Computed values

When Ir2MgO4 [Fd-3m, No. 227] is calculated with PBEsol, the effective mass of electrons is 0.52 m₀.
We ran LDA on MgS3Zn2 [Imm2, No. 44] and found that its effective mass of electrons is 0.20 m₀.
We ran PBEsol on zinc blende CHf (remark: doubtful: the gap is so narrow that the bands may be inverted) and found that its effective mass of electrons is 0.47 m₀.
When AsNbO4 [Pnna] is calculated with PBE, the effective mass of electrons is 1.08 m₀.
When Cs2CdPbBr6 [Fm-3m] (-1% biaxial strain in the (001) plane) is calculated with LAK, the effective mass of electrons is 0.29 m₀.
We ran PBEsol on CTiO4 [F-43m] and found that its effective mass of electrons is 2.54 m₀.
When K2LiS4V [Fddd, No. 70] (under biaxial strain of +1% in the (001) plane) is calculated with r²SCAN+rVV10, the effective mass of electrons is 1.67 m₀.
We ran PBE on rhombohedral AlLaO3 (uniaxial strain ε = +1.5% along [11-20]) and found that its effective mass of electrons is 0.69 m₀.
We ran PBE on Ga2InP3 [Cm, No. 8] (uniaxial strain ε = +0.75% along [100]) and found that its effective mass of electrons is 0.16 m₀.
When ordered In0.4Ga0.2Al0.4P [Imm2, No. 44] is calculated with LDA (remark: doubtful), the effective mass of electrons is 0.37 m₀.
When chalcopyrite AlCuS2 (uniaxial strain ε = +1.5% along [100]) is calculated with PBE+D3(BJ), the effective mass of electrons is 0.20 m₀. In the lab, unstrained AlCuS2 (I-42d) shows an electron mass of 0.12 m_e (single crystal, exciton reflectivity analysis).
When fergusonite NbO4Y [C2/c, No. 15] (uniaxial strain ε = +1.5% along [001]) is calculated with r²SCAN+rVV10 (remark: doubtful), the effective mass of electrons is 1.56 m₀.
We ran PBE on ordered Na0.5Li0.5TaSe3 [R3, No. 146] (remark: doubtful) and found that its effective mass of electrons is 0.40 m₀.
When AlNbO4 [P-4m2, No. 115] (under an applied pressure of 6 GPa) is calculated with PBE (remark: doubtful), the effective mass of electrons is 0.73 m₀.
When alpha-TeO2 [P41212] is calculated with PBEsol, the effective mass of electrons is 0.84 m₀.
When α-quartz O2Si is calculated with GLLB-SC, the effective mass of electrons is 0.54 m₀. In experiments on O2Si (amorphous), the electron mass is 0.5 m_e (film, tunnelling effective mass, thermally grown thin oxide, Fowler-Nordheim tunnelling).
When InN6Sc5 [C2/m, No. 12] ((001) biaxial strain, ε_∥ = +1.6%, ε_⊥ = 0) is calculated with PBE, the effective mass of electrons is 0.46 m₀.
When Li2AsPS6 [Cm] is calculated with PBE, the effective mass of electrons is 2.37 m₀.
When HfO9Sr3Ti2 [Cmmm, No. 65] (under biaxial strain of -2% in the (001) plane) is calculated with PBEsol (remark: doubtful: the result may have an error that comes from the set-up or the analysis), the effective mass of electrons is 0.61 m₀.
When HfKLaO6Ti [F-43m, No. 216] (under an applied pressure of 9 GPa) is calculated with r²SCAN+rVV10 (remark: doubtful), the effective mass of electrons is 0.63 m₀.
We ran PBE on HgZn7Se4S4 [Pm] (+2% biaxial strain in the (001) plane, other dimensions held) and found that its effective mass of electrons is 0.10 m₀.
When ordered Ga0.4Al0.6Sb [R3m, No. 160] is calculated with LDA, the effective mass of electrons is 0.05 m₀.
When ordered YSc0.5In0.5N2 [R3m, No. 160] is calculated with PBEsol, the effective mass of electrons is 0.36 m₀.
We ran AM05 on ordered Sc0.25Ga0.25Al0.5N [P3m1, No. 156] and found that its effective mass of electrons is 0.92 m₀.
When Al2O6ScY [P-3m1, No. 164] is calculated with LDA, the effective mass of electrons is 0.43 m₀.
When BN [P63/mmc, No. 194] (under biaxial strain of -0.5% in the (0001) plane) is calculated with LDA, the effective mass of electrons is 0.49 m₀.
When BrNa3O [Pm-3m, No. 221] is calculated with r2SCAN, the effective mass of electrons is 0.32 m₀.
When monoclinic HfO2 [P21/c] is calculated with PBE, the effective mass of electrons is 1.35 m₀.
When ordered WSe0.25S1.75 [Cm, No. 8] (under biaxial strain of -3% in the (100) plane) is calculated with r²SCAN+rVV10 (remark: doubtful), the effective mass of electrons is 0.45 m₀.
We ran PBEsol on an ultrathin sheet of GeSe6Sn2 (biaxially strained in plane by +6%) and found that its effective mass of electrons is 0.34 m₀.
When ordered Ge0.125Si0.875C [Pm, No. 6] (fixed SnSi7C8 cell) is calculated with r2SCAN, the effective mass of electrons is 0.35 m₀.
We ran rev-vdW-DF2 on hexagonal InGaO3 [P63/mmc] and found that its effective mass of electrons is 0.19 m₀.